The point defect Bi$_\text{Ga}$ in beta-Ga$_2$O$_3$ (octahedral Ga site, neutral) was studied in r²SCAN + T-matrix (remark: not checked against measurements), where its lowest resonant phonon-scattering frequency (sharp or broad, from the scattering phase shifts) equals 1.5 THz.
As on P's site in zinc-blende BP [F-43m] (neutral) was studied in r²SCAN + T-matrix (remark: not checked against measurements), where its lowest resonant phonon-scattering frequency (sharp or broad, from the scattering phase shifts) equals 6.3 THz.
Within HSE06 (partly with r²SCAN force constants) + T-matrix, the point defect W$_\text{Zn}$ in Ga1 In1 O4 Zn1 [No. 160] (ordered model, charge +4) (remark: not checked against measurements; the defect's scattering is probably a little low; a charged defect's resonance can depend on the cell's size; the real, disordered material conducts heat much less well) is found to have a lowest resonant phonon-scattering frequency (sharp or broad, from the scattering phase shifts) of 2.4 THz.
Within r²SCAN + T-matrix, the point defect Y$_\text{C}$ in C [No. 227] (charge -1) (remark: not checked against measurements) is found to have a lowest resonant phonon-scattering frequency (sharp or broad, from the scattering phase shifts) of 3.8 THz.